Calculations on Mo on In's site next to a vacancy of In in bixbyite In2O3 [Ia-3] (on the In site with 6 O neighbours at a mean 2.19 Å and the In site with 6 O neighbours at a mean 2.19 Å, net spin 0 μB at charge +2 and 1 μB at charge +1, in a metastable form at charge +1) with DD-r2SCAN (remark: one charge is never the lowest (negative U); such barriers missed their lab check, and real ones can be far lower) yield a classical electron capture barrier at charge +2 from the configuration coordinate diagram of 0.00 eV and a Marcus activation energy for electron capture by the defect in charge state +2 of 0.00 eV.
Calculations on the complex formed by a Ga vacancy defect and Zn at the Ga position (v_{Ga}–Zn_{Ga}) in cubic GaAs (overall spin moment 1 μB when the defect charge is -1, 0 μB when it is -2) with DD-r2SCAN (remark: the same atoms are lower as another defect; the spin is unsure; the pair isn't bound at some charges; from an extrapolated curve; such barriers missed their lab check, and real ones can be far lower) yield a classical electron capture barrier at charge -1 from the configuration coordinate diagram of 0.33 eV, a Marcus activation energy for electron capture by the defect in charge state -1 of 0.53 eV and a Marcus activation energy for hole capture by the defect in charge state -2 of 0.16 eV.